A Si atom (bonded to 1 H at 1.49 Å and 3 O at 1.60 to 1.63 Å; bonded to the added H; 1.3 Å into the amorphous SiO2 from the interface) at an O vacancy with added H (charge +1; at the interface) in a stack of amorphous HfO2 on an amorphous SiO2 substrate was studied in HSE06 ΔSCF (remark: atoms' shifts narrowly missed their lab check; one small model of the interface; the frozen core made Si's shifts 12% too large in test molecules), where its core-level Si 2p binding-energy shift (relative to the mean line inside the amorphous SiO2 without the defect) equals 0.37 eV.
Within PBEsol ΔSCF on HSE06 geometries, a Si atom (bonded to 2 O at 1.62 to 1.74 Å and 2 C at 1.86 to 1.88 Å; 1.9 Å from the defect's centre; 0.7 Å into the 4H-SiC from the interface) at a C vacancy (charge 0; 0.8 Å into the 4H-SiC from the interface) in a stack of SiO2 on (11-20)-oriented SiC (4H polytype) (remark: atoms' shifts narrowly missed their lab check; one small model of the interface; atoms move off their sites; the frozen core made Si's shifts 12% too large in test molecules) is found to have a core-level Si 2p binding-energy shift (relative to the same atom without the defect) of 0.86 eV, an initial-state part of the Si 2p shift (relative to the same atom without the defect) of 0.73 eV and a final-state (screening) part of the Si 2p shift (relative to the same atom without the defect) of 0.13 eV.
Within r2SCAN ΔSCF on HSE06 geometries, a Si atom (bonded to 2 N at 1.84 to 1.85 Å and 2 Si at 2.35 to 2.54 Å; 1.5 Å from the defect's centre; 1.4 Å into the amorphous Si4O5N2 from the interface) at an N vacancy (charge +1; 1.6 Å into the amorphous Si4O5N2 from the interface) in a stack of Si4O5N2 on Si(001) (remark: atoms' shifts narrowly missed their lab check; one small model of the interface; the frozen core made Si's shifts 12% too large in test molecules; includes this model's interface dipole) is found to have a core-level Si 2p binding-energy shift (relative to the mean line inside the Si without the defect) of 2.55 eV.
Within r2SCAN ΔSCF on HSE06 geometries, a Si atom (bonded to 3 O at 1.59 Å and 1 H at 1.64 Å; bonded to the added H; 5.7 Å into the amorphous SiO2 from the interface) at an O vacancy with added H (charge +1; 5.7 Å into the amorphous SiO2 from the interface) in a stack of a-SiO2/a-InGaZnO4 stack (model 2) (remark: atoms' shifts narrowly missed their lab check; one small model of the interface; a final state kept from drawing electrons into an empty level; the frozen core made Si's shifts 12% too large in test molecules) is found to have a core-level Si 2p binding-energy shift (relative to the mean line inside the amorphous SiO2 without the defect) of 1.77 eV.
A Si atom (bonded to 1 H at 1.67 Å, 3 Si at 2.34 Å and 1 Ge at 2.59 Å; bonded to the added H; 7.8 Å into the Si0.75Ge0.25 from the other interface) at interstitial H (charge -1; 7.7 Å into the Si0.75Ge0.25 from the interface) in a stack of strained Si pseudomorphic on Si0.75Ge0.25(001) was studied in HSE06 ΔSCF (remark: atoms' shifts narrowly missed their lab check; one small model of the interface; the frozen core made Si's shifts 12% too large in test molecules), where its core-level Si 2p binding-energy shift (relative to the mean line inside the Si0.75Ge0.25 without the defect) equals -0.42 eV.
Boron on a lattice site neighboring gallium on a lattice site in c-Si (charge 0, atom: Si with 3 Si at 2.34 to 2.37 Å and 1 Ga at 2.41 Å, 2.4 Å from the defect) was studied in PBEsol ΔSCF on r2SCAN geometries (remark: such values missed their lab check; the ground state's spin is unsure; HSE06 may give another structure; one k-point can split like atoms by about 0.3 eV; the frozen core may make Si's shifts 10 to 20% too large; less sure, as charge may have moved towards the hole), where its core-level Si 2p binding-energy shift (relative to the perfect crystal) equals -0.49 eV.
Within r2SCAN ΔSCF on HSE06 geometries, a Si atom (bonded to 3 Si at 2.31 to 2.34 Å and 1 In at 2.52 Å; bonded to the added In; 5.2 Å into the Si from the interface) at In on Si's site with added H (charge 0; 3.2 Å into the Si from the interface) in a stack of SiO2-on-silicon system with (001) substrate orientation (remark: atoms' shifts narrowly missed their lab check; one small model of the interface; the frozen core made Si's shifts 12% too large in test molecules) is found to have a core-level Si 2p binding-energy shift (relative to the same atom without the defect) of -0.40 eV.
Within r2SCAN ΔSCF on HSE06 geometries, a Si atom (bonded to 3 O at 1.61 to 1.63 Å and 1 Si at 2.41 Å; 1.2 Å from the defect's centre; 4.6 Å into the amorphous SiO2 from the interface) at an O vacancy (charge 0; 4.3 Å into the amorphous SiO2 from the interface) in a stack of SiO2/GaN(1-100) stack (remark: atoms' shifts narrowly missed their lab check; one small model of the interface; the frozen core made Si's shifts 12% too large in test molecules) is found to have a core-level Si 2p binding-energy shift (relative to the same atom without the defect) of -0.78 eV.